LaRhPdSnAs (P4/nmm) / r2SCAN / abs. cross section per particle volume (small sphere in water, 400–700 nm): 21 μm²/μm³ / abs. cross section per particle volume (small sphere in water, 700–1350 nm): 7.8 μm²/μm³